{"compound": "In4GaP4Bi", "space_group": "R3m", "system": "(0001)-plane biaxial strain: -2%", "method": "DFT-PBEsol", "calculated bandgap energy [eV]": 0.00}